First-principles data

Formula; Method; Remark; Segregation energy from the Ir lattice interior, most stable bulk site as reference (negative = stable segregation) [eV]
F diffusion along the Σ7 (321)[-111] symmetric tilt grain boundary in fcc Ir; RPBE; the same calculation in r2SCAN missed its lab check; -1.54